Relaxed structures from a DFT study of the recoil ejection of SiCl from the surface of initially bare Si(100), with buckled dimers (p(2×2)), then modified (added HCl: 1.7 per nm²)

They can include metastable forms, forms that only their symmetry keeps from distorting, and reference structures, such as a clean host or a free molecule. Many lattices were held, and may come from another functional. Learned potentials proposed many of the starting structures, and made any amorphous part.

A slab (4 Cl, 36 H and 112 Si atoms), relaxed in r2SCAN with the first 64 atoms held:
152
Lattice="10.8715 10.8715 0 -10.8715 10.8715 0 0 0 24.9" pbc="T T F"
H -1.903 3.509 2
H 3.515 3.532 2.007
H -0.791 4.62 2
H 4.622 4.638 2.007
H -4.622 6.233 2.007
H 0.791 6.251 2
H -3.515 7.339 2.007
H 1.903 7.362 2
H -7.338 8.945 2
H 3.533 8.945 2
H -1.92 8.968 2.007
H 8.951 8.968 2.007
H -6.227 10.056 2
H -0.814 10.074 2.007
H 4.644 10.056 2
H 10.057 10.074 2.007
H -10.057 11.669 2.007
H -4.644 11.687 2
H 0.814 11.669 2.007
H 6.227 11.687 2
H -8.951 12.775 2.007
H -3.533 12.798 2
H 1.92 12.775 2.007
H 7.338 12.798 2
H -1.903 14.381 2
H 3.515 14.404 2.007
H -0.791 15.492 2
H 4.622 15.51 2.007
H -4.622 17.105 2.007
H 0.791 17.123 2
H -3.515 18.211 2.007
H 1.903 18.234 2
Si 0 0 2.928
Si -2.718 2.718 2.928
Si 2.718 2.718 2.928
Si -5.436 5.436 2.928
Si 0 5.436 2.928
Si 5.436 5.436 2.928
Si -8.154 8.154 2.928
Si -2.718 8.154 2.928
Si 2.718 8.154 2.928
Si 8.154 8.154 2.928
Si -5.436 10.872 2.928
Si 0 10.872 2.928
Si 5.436 10.872 2.928
Si -2.718 13.589 2.928
Si 2.718 13.589 2.928
Si 0 16.307 2.928
Si -1.359 1.359 4.287
Si -4.077 4.077 4.287
Si 1.359 4.077 4.287
Si -6.795 6.795 4.287
Si -1.359 6.795 4.287
Si 4.077 6.795 4.287
Si -9.513 9.513 4.287
Si -4.077 9.513 4.287
Si 1.359 9.513 4.287
Si 6.795 9.513 4.287
Si -6.795 12.231 4.287
Si -1.359 12.231 4.287
Si 4.077 12.231 4.287
Si -4.077 14.948 4.287
Si 1.359 14.948 4.287
Si -1.359 17.666 4.287
Si -0.034 2.749 5.647
Si -2.696 5.416 5.64
Si 2.71 5.445 5.645
Si 0.028 8.119 5.641
Si -5.467 8.189 5.641
Si 5.405 8.189 5.641
Si -8.145 10.864 5.647
Si -2.736 10.888 5.64
Si 2.726 10.864 5.647
Si 8.135 10.888 5.64
Si -5.4 13.558 5.645
Si -0.034 13.621 5.647
Si 5.471 13.558 5.645
Si -2.696 16.287 5.64
Si 2.71 16.316 5.645
Si 0.028 18.991 5.641
Si 1.34 1.371 6.926
Si -4.077 6.807 6.896
Si 6.794 6.807 6.896
Si -1.356 9.5 6.904
Si 1.34 12.243 6.926
Si -6.773 14.94 6.922
Si 4.098 14.94 6.922
Si -1.356 20.372 6.904
Si -1.371 4.082 7.097
Si 1.367 6.776 7.08
Si -6.803 9.533 7.085
Si 4.068 9.532 7.085
Si -4.063 12.224 7.092
Si 6.808 12.224 7.092
Si -1.371 14.953 7.097
Si 1.366 17.648 7.08
Si -5.396 5.427 8.223
Si -2.722 8.151 8.217
Si 8.149 8.151 8.217
Si -0.034 10.887 8.228
Si 10.837 10.886 8.228
Si -5.395 16.298 8.223
Si 2.721 2.72 8.25
Si 2.721 13.592 8.25
Si 0.006 5.432 8.494
Si 2.71 8.158 8.465
Si -5.439 10.88 8.494
Si 5.432 10.88 8.494
Si -2.717 13.585 8.51
Si 8.155 13.585 8.51
Si 0.006 16.303 8.494
Si 2.71 19.029 8.465
Si -6.705 6.752 9.697
Si 4.167 6.752 9.697
Si -1.429 6.878 9.71
Si -3.997 9.444 9.71
Si 6.875 9.443 9.71
Si 1.249 9.551 9.712
Si -4.187 14.988 9.744
Si 6.685 14.988 9.744
Si -1.429 17.749 9.71
Si 1.249 20.422 9.712
Si -1.258 1.302 9.751
Si 1.352 3.936 9.765
Si -1.258 12.173 9.751
Si -6.786 12.376 9.765
Si 4.085 12.376 9.765
Si 1.352 14.807 9.765
Si 3.423 4.696 10.479
Si -8.852 11.6 10.478
Si 2.02 11.6 10.478
Si 3.423 15.568 10.479
Si -3.211 5.919 10.9
Si -4.905 7.639 10.909
Si 5.966 7.639 10.909
Si -0.543 8.671 10.95
Si -2.226 10.382 10.938
Si 8.646 10.382 10.938
Si -3.211 16.79 10.9
Si -0.542 19.542 10.95
Si 0.422 2.25 11.12
Si 0.422 13.121 11.12
Si -5.852 14.048 11.143
Si 5.019 14.049 11.143
H -0.13 8.29 12.327
H -2.608 10.732 12.333
H 8.264 10.732 12.333
H -0.129 19.162 12.327
Cl -2.686 5.451 12.847
Cl -5.436 8.149 12.846
Cl 5.436 8.149 12.847
Cl -2.686 16.323 12.847
